[r2SCAN+rVV10] α-cristobalite SiO2(101) slab with single (Q3) silanols at a coverage of 4.9 nm⁻², B atom (in BBr2; bonded to 2 Br, and to O of the surface) of the adsorbed product of the step O-H* + BBr3 → O-BBr2* + HBr, adsorbed at an areal density of 0.61/nm² (remark: the product may have lower forms): shortest bond length B-Br = 1.91 Å, longest bond length B-Br = 1.93 Å, bond length B-O (to the surface) = 1.33 Å, height above the adsorbate-free surface's top heavy atom = 0.9 Å